Computed values

DFT-r2SCAN run on Cu in Fm-3m, ordered alloy with Sc on 1 of 16 Cu sites, neutral Cu15Sc cell of symmetry Im-3m, in tension along [110], other stresses relaxed (remark: not checked against measurements; earlier instabilities weren't tested) finished: ideal tensile strength (first peak of the true stress) = 4.01 GPa, engineering tensile strain at the peak stress = 6.2 %, change in the ideal tensile strength from the pure host's = -26.1 %
DFT-PBEsol run on tungsten in Im-3m, ordered alloy with Pb on 1 of 16 W sites, neutral W15Pb cell of symmetry Pm-3m, in tension along [100], other stresses relaxed (remark: not checked against measurements; earlier instabilities weren't tested) finished: ideal tensile strength (first peak of the true stress) = 20.7 GPa, engineering tensile strain at the peak stress = 15 %, change in the ideal tensile strength from the pure host's = -30.5 %
RPBE run on tantalum trialuminide in I4/mmm, D022 structure, under a constant hydrostatic pressure of 4 GPa, in tension along [100], other stresses relaxed, stress and strain counted from the hydrostatic state (remark: not checked against measurements; in r2SCAN an instability sets in before the peak) finished: ideal tensile strength (first peak of the true stress) = 20.9 GPa, engineering tensile strain at the peak stress = 13.8 %
RPBE run on ZnS in P63mc, wurtzite structure, in tension along [0001], other stresses relaxed (remark: the same calculation in r2SCAN missed its lab check) finished: ideal tensile strength (first peak of the true stress) = 8.55 GPa
DFT-PBEsol run on ZnO in P63mc, wurtzite structure, under a constant hydrostatic pressure of 8 GPa, in tension along [2-1-10], other stresses relaxed, stress and strain counted from the hydrostatic state (remark: not checked against measurements) finished: ideal tensile strength (first peak of the true stress) = 10.6 GPa, engineering tensile strain at the peak stress = 14.6 %
HSE06 on r2SCAN geometries run on BeO in P63mc, wurtzite structure, in tension along [2-1-10], other stresses relaxed (remark: the same calculation in r2SCAN missed its lab check; in r2SCAN an instability sets in before the peak) finished: ideal tensile strength (estimated at r2SCAN's peak strain) = 46.3 GPa
DFT-PBEsol run on aluminum nitride in P6₃mc, ordered alloy with B on 1 of 4 Al sites, wurtzite structure, neutral Al3BN4 cell of symmetry Cm, B fills whole (0001) planes, in tension along [0001], other stresses relaxed (remark: not checked against measurements; the cell distorts with no load, and only one orientation of that was followed; B has broken a bond, so the cell is no longer wurtzite; earlier instabilities weren't tested) finished: ideal tensile strength (first peak of the true stress) = 52.4 GPa, engineering tensile strain at the peak stress = 17.5 %, change in the ideal tensile strength from the pure host's = 27.6 %
HSE06 on r2SCAN geometries run on aluminum arsenide in F-43m, under a constant hydrostatic pressure of 4 GPa, in tension along [100], other stresses relaxed, stress and strain counted from the hydrostatic state (remark: not checked against measurements; a rough estimate, from a coarse k-mesh; in r2SCAN an instability sets in before the peak) finished: ideal tensile strength (estimated at r2SCAN's peak strain) = 29.2 GPa
DFT-PBEsol run on (112)[1-10] symmetric tilt grain boundary in C11b WSi2, pulled along its normal at 0 K with the lateral lattice held, 42-site bicrystal 4.5 Å across at its narrowest with boundaries 14 Å apart, 450 eV cutoff (remark: not checked against measurements; usually a few % past an instability) finished: ideal tensile strength (the highest normal stress) = 27.3 GPa
DFT-r2SCAN run on molybdenum in Im-3m, ordered alloy with Ru on 1 of 16 Mo sites, neutral Mo15Ru cell of symmetry Pm-3m, in tension along [100], other stresses relaxed (remark: not checked against measurements; earlier instabilities weren't tested) finished: ideal tensile strength (first peak of the true stress) = 27.9 GPa, engineering tensile strain at the peak stress = 12.5 %, change in the ideal tensile strength from the pure host's = -11.5 %
DFT-PBEsol run on ruthenium in Fm-3m, under a constant hydrostatic tension of 2 GPa, in tension along [100], other stresses relaxed, stress and strain counted from the hydrostatic state (remark: not checked against measurements; in r2SCAN an instability sets in before the peak) finished: ideal tensile strength (first peak of the true stress) = 50.3 GPa, engineering tensile strain at the peak stress = 22.5 %
DFT-r2SCAN run on strontium fluoride in Fm-3m, fluorite-type structure, in tension along [110], other stresses relaxed (remark: this method missed its lab check; in r2SCAN an instability sets in before the peak) finished: ideal tensile strength (first peak of the true stress) = 11.6 GPa, ratio of the ideal strength to the Young's modulus = 0.130